First-principles data

Task: estimate the PBEsol on HSE06 geometries result for the H–Mg complex (H_{i}–Mg_{B}) in c-BN (Q = +1, S = 1/2, point group ~Cs) (remark: probably depends on the cell's size).
Answer: summed spin population Σρ(B) 0.04 electrons, summed spin population Σρ(H) 0.00 electrons, summed spin population Σρ(Mg) 0.02 electrons and summed spin population Σρ(N) 0.94 electrons

Task: estimate the r²SCAN on r²SCAN+rVV10 geometries result for Br-doped HfS2 (P3̅m1), 2.08% Br_S, 6.2×10²⁰ cm⁻³ (layered crystal in bulk form, ordered neutral dopants, lattice vectors from the r2SCAN+rVV10-relaxed undoped crystal) (remark: not checked against measurements).
Answer: SOC-induced change in EF − E_CBM (undoped host, rigid-band approximation, same electron concentration) 0.000 eV

Q: What does r²SCAN on r²SCAN+rVV10 geometries give for an F atom (bonded to 3 Ta of the surface; one of 5 alike) of reacted SF6 (split into FS (on Ta) and 5 × F (on Ta)) on bare Ta(110) (coverage 0.81 per nm²) (remark: other products may be lower)?
A: The Bader effective charge of fluorine in the ground state is -0.77 e, the QTAIM charge of F in the presence of the core hole, including the hole's charge is -0.08 e, the number of electrons gained by the adsorbate on core-hole formation from Bader analysis, which overestimates the charge transfer is 0.35 and the range of initial-state F 1s core-level shifts among like atoms (max − min) is 0.24 eV.

Q: What does r²SCAN with semicore states give for a Ga atom (bonded to 4 O at 1.83 to 1.90 Å) in gallium zinc oxide (amorphous, 5 Ga per 1 Zn) (quenched, defect-free, sample ID 5) (remark: such values missed their lab check; a learned potential made the glass; the sign means little, as η is near 1)?
A: The ⁷¹Ga NMR quadrupolar coupling parameter C_Q is -19.9 MHz.

Task: estimate the PBEsol result for an interstitial B atom (B_{i}) in zinc indium gallium oxide ZnInGaO4 (No. 160) (ordered host, defect in charge state +3).
Answer: dNN(B–In) 2.50 Å and B–In stretching force constant for the nearest In atom 5.6 eV/Å²

Q: What does harmonic transition-state theory on RPBE//rev-vdW-DF2 give for the surface reaction SiHCl3* → SiCl3* + H* on the (110) face of CsCl-type RuSi with mixed Ru–Si termination and 3.1 preadsorbed PF3 per nm² (supercell area of 0.97 nm²) (remark: may be too fast, as any rise to the separated fragments isn't counted; the reactant is unbound in this method, so this means little)?
A: The lg(k_fwd/s⁻¹) at 200 °C is -0.5, the lg(k_fwd/s⁻¹) at 300 °C is 1.5 and the lg(k_fwd/s⁻¹) at 400 °C is 3.0.

Task: estimate the binary-encounter-Bethe (BEB) theory on G0W0 levels//ωB97X-D3(BJ) result for gaseous PHCl (name: chlorohydridophosphorus) (remark: not checked against measurements).
Answer: electron-impact TICS at 70 eV 7.59 Å², electron-impact TICS at 100 eV 7.11 Å², electron-impact TICS at 200 eV 5.31 Å², electron-impact TICS at 500 eV 2.97 Å² and electron-impact TICS at 1000 eV 1.76 Å²

Task: estimate the r²SCAN on r²SCAN+rVV10 geometries result for a C atom (in a molecule with no bond to the surface; bonded to 3 H and C; one of 8 alike) of intact adsorbed Hf(NEt2)4 on α-cristobalite SiO2(101) with 2.4 OSiMe3 and 2.4 OH per nm² (coverage 0.61 per nm²) (remark: one of several forms of this termination).
Answer: Bader effective charge of carbon in the ground state 0.02 e, QTAIM charge of C in the presence of the core hole, including the hole's charge -1.11 e, number of electrons gained by the adsorbate on core-hole formation from Bader analysis, which overestimates the charge transfer 0.04 and range of initial-state C 1s core-level shifts among like atoms (max − min) 0.28 eV

Task: estimate the harmonic transition-state theory on optB88-vdW//rev-vdW-DF2 result for the reaction SiCl4* → SiCl3* + Cl* on Si-terminated CoSi2(111) precovered with 3.4 (Cp) per nm² (1.49 nm² cell) (remark: the same calculation in rev-vdW-DF2 missed its lab check on clean surfaces' barriers; the barrier may be too high, as the path starts above the reactants' lowest state; the surface itself rearranges; the layer rearranges into a higher form than its reference, and a lower one may exist; the search may have missed a lower arrangement of the layer; the barrier may be too low, as DFT didn't follow the whole path; may be too fast, as any rise to the separated fragments isn't counted).
Answer: lg(k_fwd/s⁻¹) at 200 °C -2.8, lg(k_fwd/s⁻¹) at 300 °C 0.1, lg(k_fwd/s⁻¹) at 400 °C 2.1 and log10 of the reactive uptake coefficient at 300 °C, excluding site blocking by the layer -11.0

Task: estimate the r²SCAN+rVV10//rev-vdW-DF2 result for breakdown of Mo(PF3)6* into Mo(PF3)5* and PF3* on an Mo(110) surface carrying a preadsorbed H layer of 4.6 atoms per nm² (supercell area of 1.75 nm²) (remark: the same calculation in rev-vdW-DF2 missed its lab check on clean surfaces' barriers; any barrier to entering the layer is left out; only an estimate, as no saddle converged).
Answer: TS energy vs. gas-phase reactant -0.81 eV

Q: What does ωB97M-V/SMD//B3LYP-D4 with no outer waters give for the aqueous conversion of [Ce(C5H8NO2)(H2O)7]²⁺ (tricapped trigonal prismatic, doublet, ligand bound by 1 amine N and 1 carboxyl O) to [Ce(C5H8NO2)(H2O)7]²⁺ (square antiprismatic, doublet, ligand bound by 1 carboxyl O) (ligand, in any protonation state: L-prolinate) (remark: not checked against measurements)?
A: The standard Gibbs energy change (ΔG°, 25 °C) is 8.3 kJ/mol.

Q: What does ωB97M-V//r²SCAN+rVV10 give for the reaction O-H* + SbCl3 → O-SbCl2* + HCl (first ligand exchange) on hydroxylated α-Al2O3(0001), with 15.3 bridging OH per nm² (1.37 nm² cell) (remark: not checked against measurements)?
A: The E_ads of the unreacted molecule (negative = bound) is -0.95 eV, the E(separated products) − E(separated reactants) is -0.23 eV, the reaction energy at the most stable site found, from separated reactants to separated products is -0.48 eV, the product-complex energy relative to the separated reactants (products adsorbed, not yet desorbed) is -0.60 eV and the energy needed to release the adsorbed product into the gas phase is 0.38 eV.

Task: estimate the r²SCAN-D4//ωB97X-D3(BJ) result for the gas-phase protolysis Mo(CH2CHCH2)Cp(CO)2 + HN(CH3)2 → Mo(N(CH3)2)Cp(CO)2 + CH3CHCH2 (remark: the same calculation in ωB97M-V missed its lab check on transition metals' reaction enthalpies).
Answer: ΔH of reaction at 298 K 32.9 kJ/mol

Q: What does r2SCAN give for near-interface O interstitial in SiO2/Si(110) (interface 2, 1.2 Å deep in Si, 2 bonded Si neighbours when charged 0, 2 when charged -2) (remark: one site in one model; its rebonding leaves an atom further out short of a bond; a charge may be bound only by the small cell; the same calculation in HSE06 missed its lab check)?
A: The Hubbard U of the defect level, U_eff, with q = -1 as the middle charge state is -2.58 eV.

Q: What does r2SCAN give for F at the Cu(111)/TaN(0001) coincidence interface with N-terminated WC-type TaN (areal solute density 1/0.66 nm⁻², commensurate 4:3 surface cells, θ = 30°, ε(TaN) = -0.6%, -0.6%) (remark: not checked against measurements; an idealized interface, with no sites tried inside the TaN; the fracture surfaces are metastable; the host has moments that may be an artifact)?
A: The surface segregation energy, substitutional solute in bulk Cu to the Cu fracture surface, negative if bound is -2.43 eV.

Q: What does r²SCAN+rVV10 give for the band of the C-H stretch of CH bonded to three Si (one mode per cell) at the reacting site before the step Cl* + H* → HCl(g) (at neighbouring atoms of two dimers in one row (Si-Cl and C-H)) on 2×1 Si(001) surface (clean except at the reaction site) (2.4 nm² surface cell) (remark: not checked against measurements)?
A: The out-of-plane IR intensity per cell is 0.2 km/mol.